DFT results

## interstitial H in amorphous InGaZnO4 of low density (5.53 g/cm³), mean over samples
r2SCAN + transition-state theory results
remark: a learned potential made the glass; the activation energy is too high, to judge by measurements
activation energy for defect diffusion (charge +1, 100–400 °C): 1.26 eV